Calculated properties

We ran HISS on a (0001) film of ScZr3In3 (about 12 Å thick (on the ordered crystal's own axes), with Cd for the outermost In) (remark: doubtful: this k-mesh is coarse for a metal) and found that its work function is 4.05 eV.
We ran LDA on a freestanding sheet of MoReS4 [C2/m] (2 layers) and found that its work function is 5.99 eV.
We ran MS-B86bl on a (0001) film of Sc4Ir2Si (about 15 Å thick (on the ordered crystal's own axes), with Ti for the outermost Sc) (remark: doubtful) and found that its work function is 2.98 eV.
When the (110) face of NbRh [Pmma] (3.7 Å film) is calculated with PBEsol, the work function is 4.08 eV.
We ran r2SCAN on the (10-11) face of Ru4Ir [R-3m] (6.9 Å film) and found that its work function is 4.67 eV.
We ran r²SCAN+SOC on the (001) face of Ta6WMo5 [Immm] (20.3 Å film) and found that its work function is 4.68 eV.
When the (0001) face of CaMg3Cu3 [P6_3/m] (6.3 Å film) is calculated with PBEsol, the work function is 3.66 eV.
We ran HSE06 on the (100) face of ScMnSi [P4/nmm] (7.5 Å film) (remark: doubtful) and found that its work function is 3.68 eV.
We ran v2-sregTM on the (100) face of Sc2NiCu6 [C2/m] (10.9 Å film) and found that its work function is 4.48 eV.
When the (100) face of CaIrP [I4_1md] (8.3 Å film) is calculated with r2SCAN, the work function is 3.27 eV.
When the (110) surface of Ba3Zn4Ge2 [C2/m] (8.2 Å film) is calculated with PBEsol, the work function is 3.17 eV.
We ran BEEF-vdW on the (11-20) surface of Zr2TiN [P63/mmc] (7.9 Å film) and found that its work function is 3.33 eV.
When the (001) face of Ti2TaW2Mo4 [C2/m] (6.7 Å film) is calculated with EV93, the work function is 4.06 eV.
When the (010) surface of YIrGe [Pnma] (6.4 Å film) is calculated with rev-vdW-DF2, the work function is 4.12 eV.
When the (100) face of In4SbSe3 [I4/mmm] (8.8 Å film) is calculated with r2SCAN, the work function is 4.28 eV.
We ran PBEsol on the (100) surface of CaNbBi2O8 [Cmmm] (10.4 Å film) and found that its work function is 6.77 eV.
When the (100) face of CoNiInSb [P2_1] (14.6 Å film) is calculated with PBEsol, the work function is 4.42 eV.
When the (110) surface of VWGeSi3 [P4mm] (11.3 Å film) is calculated with LDA, the work function is 4.49 eV.
We ran PBEsol on a slab model of the (100) surface of Sr6MgAg (about 9 Å thick ({110} on the underlying tetragonal axes), with Cd for the outermost Mg) and found that its work function is 2.66 eV.
When a neutral vacancy on the Ca sublattice in a sheet of CaO4Cl2 (28-atom cell) is calculated with r²SCAN+rVV10, the work function is 4.76 eV.
We ran HSE06 on a slab model of the (101) surface of Zr2Ge (about 10 Å thick, with Al for the outermost Ge) and found that its work function is 3.53 eV.
We ran AM05 on the (001) face of Ti2NbIn [Cmcm] (9.4 Å film) and found that its work function is 3.94 eV.
We ran HSE03 on the (100) face of LaSc2Ga4 [Immm] (8.1 Å film) and found that its work function is 3.66 eV.
We ran PBEsol on the (11-20) face of Ba6Pd2Zn [P-31m] (11.8 Å film) and found that its work function is 2.28 eV.
We ran r2SCAN on the (100) surface of HfNiGe2 [P4/nmm] (5.7 Å film) and found that its work function is 4.52 eV.
When the (110) face of half-Heusler NbCoGe (6.0 Å film) is calculated with r2SCAN, the work function is 4.31 eV.
When the (110) surface of TiTaMoRh [F-43m] (11.1 Å film) is calculated with PBEsol, the work function is 4.64 eV.
We ran r²SCAN+rVV10 on the (001) face of UB12 [Fm-3m] (11.1 Å film) and found that its work function is 5.10 eV. Experimentally, UB12 (Fm-3m) has a work function of 2.96 eV (298 K).
When the (11-20) face of SrIn5 [P6/mmm] (10.3 Å film) is calculated with HSE06, the work function is 3.56 eV.
We ran r2SCAN on the (010) face of BaSi2 [C2/m] (10.4 Å film) and found that its work function is 3.37 eV.
When a slab model of the (110) surface of Mg4ZnGa (about 12 Å thick) is calculated with r2SCAN, the work function is 3.88 eV.
When the (001) face of Hf2CoNi6 [C2/m] (5.9 Å film) is calculated with r2SCAN, the work function is 4.83 eV.